DFT results

Q: What does r2SCAN+rVV10 give for Mo(CO)6 adsorbed on bare GaN(10-10) (coverage 1.01 per nm², intact)?
A: The deformation energy of the substrate is 1.13 eV, the adsorbate strain energy (distortion/interaction analysis) is 1.94 eV, the adsorbate-slab interaction energy, excluding deformation energies is -5.25 eV and the nonlocal vdW term of the adsorption energy is -0.70 eV.

Task: estimate the r2SCAN+rVV10 result for SiMe3(OMe) adsorbed on bare monoclinic ZrO2(-111) (non-dissociative adsorption, θ = 0.75 nm⁻²) (remark: at best metastable, as a reacted form is lower in r2SCAN+rVV10).
Answer: deformation energy of the substrate 0.18 eV, adsorbate strain energy (distortion/interaction analysis) 0.11 eV, adsorbate-slab interaction energy, excluding deformation energies -1.58 eV and nonlocal vdW term of the adsorption energy -0.48 eV